Simulation summary

DFT (r2SCAN) predicts that intermetallic ZrAgAu₄ [No. 216] has a volume of 18.7 Å³/atom.
hybrid DFT (HSE06) predicts that Al₄P₃As [No. 160] (external pressure of 4 GPa) has a calculated smallest direct gap of 2.972 eV.